| Formula | System | Method | Remark | Lower limit of log10 of the uptake rate on oxidised Mo over that on SiO2 at 250 °C | Lower limit of log10 of the uptake rate on oxidised Mo over that on SiO2 at 350 °C | Upper bound on log10(rox-Mo/r_SiO2) at 250 °C | Upper bound on log10(rox-Mo/r_SiO2) at 350 °C |
|---|---|---|---|---|---|---|---|
| amorphous MoO3 with 4.1 OH per nm² (a model of molybdenum's native oxide) versus amorphous SiO2 with 4.1 OH per nm² | initial uptake of tricarbonyl(trimethylenemethane)ruthenium after the inhibitor 3-hexyne (100 Pa; a layer with a one-molecule gap in each cell wherever it stays), precursor at 10 Pa | transition-state theory on rev-vdW-DF2//r²SCAN+rVV10 (no better than guessing on published processes) | this method missed its lab check on sticking probabilities; first steps on ideal surfaces, not a film's selectivity; one patch of a glass that a learned potential made; the limits are for a further step that takes 1 s or no time; the reference surface relaxed to a lower form; the slab has a lower form; this approach missed its lab check on selectivity; uptake on oxidised Mo is rough | -0.1 | -2.0 | 4.0 | 5.6 |